amorphous indium gallium oxide with an atomic In:Ga ratio of 1:5, Ga atom (neighbours O at 1.83, 1.84 and 1.87 Å; H at 1.62 Å; nearest metal Ga at 3.08 Å; 1.62 Å from the defect) at interstitial H (charge -1; as H on metal; nearest metals Ga at 1.6 Å, In at 2.0 Å, In at 3.3 Å, Ga at 3.4 Å and Ga at 3.5 Å)
functional: HSE06 on r²SCAN geometries
remark: such values missed their lab check; a learned potential made the glass; usually not the lowest form at this charge; the sign means little, as η is near 1
⁷¹Ga quadrupolar coupling constant C_Q: 9.2 MHz
EFG tensor asymmetry: 0.95

amorphous Ga₂O₃ (a-Ga₂O₃), Ga atom (bonded to 5 O at 1.88 to 2.00 Å) (the lower in coupling of 2 such), quenched structure 5, no defects
functional: LAK on r²SCAN geometries
remark: such values missed their lab check; a learned potential made the glass
⁷¹Ga quadrupolar coupling constant C_Q: 19.6 MHz